Calculated properties

compound & symmetry & method & atomic volume [Å^3/atom] \\
\hline
Ga1 In1 P2 & #160 & r²SCAN & 23 \\